Simulation summary

crystal, symmetry, functional, remark, E_form [eV per atom]
Ti2TaVSi8, C222, revPBE, doubtful: it includes the strain energy of another functional's geometry, -0.47
WMoAs2I2, "Pm, no. 6", LDA, doubtful: it includes the strain energy of another functional's geometry, -0.07